At the r²SCAN+rVV10 level, a parallel-plate capacitor of wurtzite-type Al0.67Sc0.33N(0001) with both Al(111) plates grounded (8 cation planes thick, ordered alloy with zigzag chains of the rarer cation, fcc Al strained to fit the film, abrupt single-domain model, with 1/3 N removed and 1/3 O added for each outermost cation at its top interface, polarized away from the top interface, planes counted from the interface that the polarization points away from) (remark: not checked against measurements) shows a DOS at the Fermi level in cation layer 1 of 0.033 per eV per cation, a DOS at the Fermi level in cation layer 2 of 0.0024 per eV per cation, a DOS at the Fermi level in cation layer 3 of 0.00037 per eV per cation, a DOS at the Fermi level in cation layer 4 of 5.7e-05 per eV per cation, a DOS at the Fermi level in cation layer 5 of 0.00012 per eV per cation and a DOS at the Fermi level in cation layer 6 of 0.00055 per eV per cation.
At the r²SCAN+rVV10 level, a freestanding ZrO2 membrane with (101) faces and 8 cation layers, derived from the polar oIII polymorph (Pca2_1) (polar axis c, with 1 × (O²⁻ added on the positive face and O²⁻ taken off on the negative face) per 37 Å² cell) (remark: not checked against measurements; includes the effect of the field from its faces' net charge) shows a half the slab's total excess 2D stress along the 5.06 Å lattice vector (tensile positive) of -0.47 N/m, an excess stress per surface transverse to the 5.06 Å cell edge (positive values tensile) of 7.05 N/m and an absolute excess shear stress per surface along the 5.06 Å lattice vector of 0.74 N/m.